Calculated properties

Compound & System & Theory & Remark & Stable charge state throughout the Si band gap [e] \\
\hline
an O vacancy near the interface of SiO2 on Si(111) & 2.5 Å into the amorphous SiO2 from interface 2, at a site bonded to 2 Si & HSE & one site in one model; shallow levels aren't counted & 0.00 \\
Si dangling bond with two Si back bonds and one O back bond near the Si(001)/HfO2 interface after H addition & 0.5 Å below the upper HfO2/Si(001) interface (interface 1), in the Si & HSE & one site in one model; shallow levels aren't counted; a lower structure may be missing & 0.00 \\
Si dangling bond (backed by two Si and one O) with added F near the interface of La-doped HfO2/SiO2 on Si(001) & 0.4 Å inside the Si from interface 4, where its bottom (001) surface meets SiO2 & HSE & one site in one model; shallow levels aren't counted; a lower structure may be missing & 0.00 \\
Si4O5N2 on (001) silicon & Si dangling bond (backed by three Si, a model of the Pb1 centre) with B in place of the Si near the interface, located in Si, interface 2 at a distance of 1.1 Å & HISS & one site in one model; shallow levels aren't counted & 0.00 \\
a Si dangling bond (backed by three Si) with P in place of the Si near the interface of Al2O3 on Si(001) & 0.9 Å into the Si from interface 1, the upper (001) face of Si against Al2O3 & HISS & one site in one model; shallow levels aren't counted & 0.00 \\